Simulation summary

At the r2SCAN level, the (0 0 1) facet of MnFe₂ in #69 (11.9 Å thick film) (remark: doubtful: it includes the strain energy of another functional's geometry) shows a surface energy of 2.70 J/m2.
According to r2SCAN+rVV10, Co substituting for Al in delafossite CuAlO2 in R-3m (1 in 16) (remark: doubtful: it includes the strain energy of another functional's geometry) has a substitution energy of 4.65 eV.
According to HSE06, a neutral Ge self-interstitial in PtGeTe in #198 (24-atom simulation cell) has a calculated gap between filled and empty levels of 0.000 eV.
According to optB86b-vdW, Cu at the Zn position in Mg₆IrZn in #139 (sublattice concentration 1/9) has a density of states within about 0.4 eV of the Fermi level of 0.320 states/eV per atom.
At the PBEsol level, YCuSi in P4/nmm shows a density of states within about 0.4 eV of the Fermi level of 0.412 states/eV per atom.
At the HSE06 level, a neutral V-on-Al antisite in Zr2V3Al in R-3m (24-atom cell) shows a density of states within about 0.4 eV of the Fermi level of 1.013 states/eV per atom.
At the r2SCAN level, neutral antisite Se on the In sublattice (next to 4 Se) in CuIn₅S₄Se₄ in #111 (28-atom simulation cell) shows a mean outward shift of the defect site's first shell of neighbours of 0.320 Å and a largest shift of a host atom of 0.552 Å.
According to rVV10, FeWO₄Cl in #129 (remark: not the ground state) has a volume of 17.4 Å³/atom.
At the PBEsol level, a (11-20) film of LaNiSi2 (about 8 Å thick (on the ordered crystal's own axes), with Ce for the outermost La) shows a net moment of 0.10 μB/atom.
At the MS-B86bl level, a neutral Sn vacancy defect in Zr₂InSn in #123 (32-site supercell, all Δμ = 0 relative to the elemental phases) (remark: doubtful: it includes the strain energy of another functional's geometry) shows a defect formation energy of 2.61 eV.
At the HSE06 level, Ag₃PSe₄ in #31 shows a calculated widest gap near the Fermi level of 1.308 eV and a calculated gap between filled and empty levels of 1.308 eV.
According to PET-OMat-S (machine-learned potential), Zn at the Ti position in Ti₂Ag in #139 (sublattice concentration 1/18) has a substitution energy of 0.17 eV.
According to LDA, LaBiO₃ in #62 has a hole mass (harmonic mean over directions) of 1.268 m_e.
According to MACE-MPA-0 (machine-learned potential), a neutral Ge vacancy defect (site 4 of 8) in Sn₃Ge₄ in #8 (Sn-rich case, periodic cell with 42 atoms) has a defect formation energy of 1.06 eV.
At the WC level, the (11-20) facet of V₃Ru₄Zn in #166 (10.5 Å thick film) shows a density of states within about 0.2 eV of the Fermi level of 0.760 states/eV per atom.
According to HISS, Ni at the vanadium position in cubic V₃Si (sublattice concentration 1/24) has a density of states within about 0.4 eV of the Fermi level of 0.655 states/eV per atom.
According to MS1, Se at the Ti position in orthorhombic perovskite BaTiO₃ (sublattice concentration 1/6) (remark: doubtful: the cells may differ in a second way, such as a distortion that only some of them made, so their differences needn't come from the stated change) has a calculated widest gap near the Fermi level of 2.915 eV and a calculated gap between filled and empty levels of 2.915 eV. Experimentally, undoped BaTiO3 (perovskite, P4mm) has a band gap of 3.3 eV (approximate).
At the SOGGA level, a neutral Ca vacancy defect in CaFe₂Al₃ in #63 (24-atom simulation cell) shows a density of states within about 0.4 eV of the Fermi level of 0.631 states/eV per atom, a spin polarisation near the Fermi level of -15.94 %, a net spin moment of the cell of 8.569 μB and a largest spin moment on one atom of 1.238 μB.
According to HISS, Ca₂Ir₄InGe₃ in #21 has a density of states within about 0.4 eV of the Fermi level of 0.300 states/eV per atom.
At the HSE06 level, ordered In₂BiSe₀.₂₅S₀.₇₅ in #21 shows a density of states within about 0.4 eV of the Fermi level of 0.266 states/eV per atom.
At the r2SCAN+D4 level, the (001) surface of BaAgI3 in C2/m (20.3 Å film) shows an electron affinity of 2.19 eV.
According to r2SCAN, Te at the S position (next to 3 Cd and 1 Zn) in ordered Cd₀.₈₇₅Zn₀.₁₂₅S₀.₂₅Se₀.₇₅ in #6 (sublattice concentration 1/4) has a calculated widest gap near the Fermi level of 1.003 eV and a calculated gap between filled and empty levels of 1.003 eV.
At the r2SCAN+rVV10 level, neutral antisite Mn on the Ge sublattice in La₂Mn₂CGe₂ in #12 (28-site supercell, all Δμ = 0 relative to the elemental phases) (remark: doubtful: it includes the strain energy of another functional's geometry) shows a defect formation energy of -0.37 eV.
At the PET-MAD-S 1.6 (machine-learned potential) level, Cu at the Zn position in ScAuZnIn in #216 (sublattice concentration 1/8) shows a substitution energy of -0.03 eV.